Simulation summary

ScZr3Pd12 [P4/mmm, No. 123], Vac_Zr^0 defect (site 2 of 2), 32-site supercell by r2SCAN => mean outward shift of the defect site's first shell of neighbours -0.028 Å, largest shift of a host atom 0.177 Å
ordered SnS0.5Se1.5 [P-1, No. 2], ultrathin sheet, 1-layer-thick film by rev-vdW-DF2 => electron affinity 5.5 eV
(100)-oriented Tl2MnSiSe4 surface [I-42m, No. 121], film 11.9 angstroms in thickness by r2SCAN (remark: not the ground state) => net moment 0.6 μB/atom
La3IrNi2Sn3 [P31m, No. 157], Vac_Sn^0 defect, 27-atom supercell, referenced to the pure elements by r2SCAN => defect formation energy 2.7 eV
(110)-oriented calcium squarate surface [I4_1/amd, No. 141], film 7.3 angstroms in thickness by r2SCAN => ionization energy 7.2 eV
Nb2WS6 [C2/m, No. 12] by r²SCAN+D3(BJ) => density 5.375 g/cm³, mean distance to the nearest neighbour 2.417 Å, lattice constant a 15.53 Å, lattice constant b 3.349 Å, lattice constant c 7.079 Å, β of the conventional cell 109.4 °
Cs2Rb2AgAuP2 [C2, No. 5] by r2SCAN => bulk modulus 21 GPa
TaAsO5 [P4/n, No. 85] by PBEsol => bulk modulus 70 GPa